Computed values

PBEsol predicts that orthorhombic Mo2Re(001) surface (Fmmm) (slab thickness = 13.2 Å) has a near-Fermi-level density of states (DOS, window half-width ≈ 0.2 eV) of 1.079 states/eV per atom.
MS2 predicts that tetragonal AlNbRu2(110) surface (P4/mmm) (slab thickness = 4.3 Å) has a near-Fermi-level density of states (DOS, window half-width ≈ 0.2 eV) of 0.847 states/eV per atom.
AM05 gives palladium (Pd) a near-Fermi-level density of states (DOS, window half-width ≈ 0.2 eV) of 2.262 states/eV per atom and a mean Fermi velocity ⟨v_F⟩ of 2.809 10⁵ m/s.
PBE gives MnP-type iridium monosilicide(001) surface (slab thickness = 6.3 Å) a near-Fermi-level density of states (DOS, window half-width ≈ 0.2 eV) of 0.466 states/eV per atom.
PBE gives orthorhombic AuCuSn2(010) surface (Imm2) (slab thickness = 5.3 Å) a near-Fermi-level density of states (DOS, window half-width ≈ 0.2 eV) of 0.588 states/eV per atom.
r²SCAN+SOC gives alpha′-Ag3In(111) surface (slab thickness = 7.3 Å) (remark: doubtful) a near-Fermi-level density of states (DOS, window half-width ≈ 0.2 eV) of 0.501 states/eV per atom.
rev-vdW-DF2 gives the (100) surface of YRu2Si2 (I4/mmm) (8.3 Å film) (remark: doubtful: the average over energy may be far from the value at the Fermi level itself, and can even change the other way) a near-Fermi-level density of states (DOS, window half-width ≈ 0.2 eV) of 0.753 states/eV per atom.
optB88-vdW predicts that orthorhombic CoRh(100) surface (Pmmn) (slab thickness = 5.2 Å) has a near-Fermi-level density of states (DOS, window half-width ≈ 0.2 eV) of 1.519 states/eV per atom, a spin polarization near E_F of -11.25 % and a largest atomic spin magnetic moment of 1.824 Bohr magnetons.
PBEsol gives rhombohedral CoPtSi4(11-20) surface (R-3m) (slab thickness = 5.8 Å) a near-Fermi-level density of states (DOS, window half-width ≈ 0.2 eV) of 0.464 states/eV per atom.
LDA gives alpha-titanium(10-10) surface (slab thickness = 5.0 Å) a near-Fermi-level density of states (DOS, window half-width ≈ 0.2 eV) of 2.005 states/eV per atom.
PBE gives the (010) surface of Nb2TiC3 (Immm) (8.9 Å film) a near-Fermi-level density of states (DOS, window half-width ≈ 0.2 eV) of 0.263 states/eV per atom.
r2SCAN predicts that tetragonal Al4Ba(100) surface (I4/mmm) (slab thickness = 13.6 Å) has a near-Fermi-level density of states (DOS, window half-width ≈ 0.2 eV) of 0.329 states/eV per atom.